DFT results

TiS2 [I41/amd], Al substituting for Ti, 1 in 8 by vdW-DF-cx (remark: doubtful: it includes the strain energy of another functional's geometry) -> substitutional energy 2.02 eV
La3HfBi5 [P63/mcm], Ta substituting for Hf, 1 in 4 by DFT-PBEsol -> substitutional energy 1.39 eV
trigonal ordered Ga$_{0.875}$Al$_{0.125}$P$_{0.5}$As$_{0.5}$ [P3m1, #156], $\mathrm{Si_{As}}$ center (site 4 of 4), 1 in 12 by DFT (LDA) (remark: doubtful: it includes the strain energy of another functional's geometry) -> substitutional energy 1.33 eV
rhombohedral Ba$_2$BiTaO$_6$ [R$\bar{3}$, #148], $\mathrm{La_{Ba}}$ center, 1 in 8 by DFT (r2SCAN) -> substitutional energy 0.16 eV
HgZnSe2 [P-4m2], Br substituting for Se, 1 in 16 by DFT (r2SCAN) -> substitutional energy 0.44 eV
cubic BaZn$_3$P$_3$ [Pm$\bar{3}$n, #223], $\mathrm{Cd_{Zn}}$ center, 1 in 12 by hybrid DFT (HSE06) -> substitutional energy 0.56 eV
cubic magnesium germanide, $\mathrm{Be_{Mg}}$ center, 1 in 32 by DFT (r2SCAN) -> substitutional energy 1.58 eV
tetragonal Ca$_2$ZnNAs [P4/mmm, #123], $\mathrm{Sn_{As}}$ center, 1 in 6 by DFT (r2SCAN) -> substitutional energy 1.66 eV
cubic rubidium magnesium chloride [Pm$\bar{3}$m, #221], $\mathrm{Cu_{Mg}}$ center, 1 in 7 by DFT (r2SCAN) (remark: doubtful: the run may have ended in a false, metastable or unconverged electronic or spin state) -> substitutional energy 4.93 eV
RhPt3Zn4 [P4/mmm], Ga substituting for Zn, 1 in 16 by DFT (r2SCAN) -> substitutional energy -0.25 eV
monoclinic TiCu$_7$Al$_5$ [C2, #5], $\mathrm{Si_{Al}}$ center (next to 6 Cu), 1 in 10 by DFT (LDA) (remark: doubtful: it includes the strain energy of another functional's geometry) -> substitutional energy 0.00 eV
cubic Ti$_3$Ge [Pm$\bar{3}$n, #223], $\mathrm{Ga_{Ge}}$ center, 1 in 8 by DFT-PBEsol -> substitutional energy 0.51 eV
triclinic Ca$_4$TiN$_4$ [P$\bar{1}$, #2], $\mathrm{Sc_{Ti}}$ center, 1 in 4 by r²SCAN+rVV10 -> substitutional energy 2.57 eV
rhombohedral ordered In$_{0.5}$Al$_{0.5}$Sb [R3m, #160], $\mathrm{Cd_{In}}$ center, under -1% of biaxial strain in the (0001) plane ({111} on the underlying cubic axes), 1 in 7 by SevenNet-0 (machine-learned potential) -> substitutional energy -0.10 eV
hexagonal lithium peroxide, $\mathrm{Ti_{Li}}$ center (site 2 of 2), 1 in 16 by DFT (LDA) (remark: doubtful: it includes the strain energy of another functional's geometry) -> substitutional energy -4.98 eV
Zr3Ge2 [P4/mbm], Hf substituting for Zr (4-fold site), 1 in 18 by DFT-PBEsol -> substitutional energy 0.16 eV
PtAu2Sn3 [R-3c], Ge substituting for Sn, 1 in 12 by DFT-PBEsol -> substitutional energy 0.50 eV
monoclinic TaSiC$_2$ [Cm, #8], $\mathrm{Ge_{C}}$ center (site 5 of 8), 1 in 24 by hybrid DFT (HSE06) -> substitutional energy 3.34 eV
trigonal Zr$_6$PdSn$_2$ [P31m, #157], $\mathrm{Bi_{Sn}}$ center, 1 in 6 by hybrid DFT (HSE06) -> substitutional energy 0.18 eV
tetragonal Mg$_2$TiRh$_4$In [P4/mmm, #123], $\mathrm{Ga_{In}}$ center, 1 in 4 by DFT-PBEsol -> substitutional energy -0.55 eV
tetragonal LiCa$_2$NSe [P4/mmm, #123], $\mathrm{Ge_{N}}$ center, 1 in 8 by DFT-PBEsol (remark: doubtful) -> substitutional energy 4.10 eV
orthorhombic barium disilicide [Pnma, #62], $\mathrm{Be_{Si}}$ center (site 3 of 3), 1 in 16 by mBEEF (remark: doubtful: it includes the strain energy of another functional's geometry) -> substitutional energy 1.98 eV
φ-AgIn$_2$, $\mathrm{Co_{Ag}}$ center, 1 in 8 by DFT-PBEsol -> substitutional energy 0.41 eV
hexagonal Hf$_3$Pd$_3$Zn$_2$ [P6$_3$/mcm, #193], $\mathrm{In_{Zn}}$ center, 1 in 8 by DFT (r2SCAN) -> substitutional energy -0.07 eV
Ag3Al5 [P-4m2], Zn substituting for Ag (next to 4 Ag and 8 Al), 1 in 12 by mBEEF (remark: doubtful: it includes the strain energy of another functional's geometry) -> substitutional energy 0.22 eV
orthorhombic La$_2$AgSi$_3$ [Fmmm, #69], $\mathrm{Y_{La}}$ center (next to 4 Ag and 8 Si), 1 in 8 by DFT (r2SCAN) -> substitutional energy 0.30 eV
tetragonal Sc$_4$BiTe$_3$ [I4/mmm, #139], $\mathrm{Pb_{Bi}}$ center, 1 in 4 by hybrid DFT (HSE06) -> substitutional energy 0.33 eV
CrB-type scandium monosilicide, $\mathrm{Pb_{Sc}}$ center, 1 in 14 by SG4 (remark: doubtful: it includes the strain energy of another functional's geometry) -> substitutional energy 3.43 eV
hexagonal InSn [P$\bar{6}$m2, #187], $\mathrm{Pb_{In}}$ center, 1 in 18 by r²SCAN+SOC (remark: doubtful: it includes the strain energy of another functional's geometry) -> substitutional energy 0.05 eV
triclinic barium zinc pyrophosphate [P$\bar{1}$, #2], $\mathrm{Ga_{Zn}}$ center, 1 in 4 by DFT (r2SCAN) -> substitutional energy 1.66 eV
hexagonal CaC$_6$ [P6$_3$/mmc, #194], $\mathrm{Zr_{Ca}}$ center, 1 in 8 by DFT-PBEsol (remark: doubtful) -> substitutional energy 1.12 eV
tetragonal MgIn$_2$ [I4/mmm, #139], $\mathrm{Ag_{Mg}}$ center, 1 in 9 by DFT (LDA) (remark: doubtful: it includes the strain energy of another functional's geometry) -> substitutional energy 0.22 eV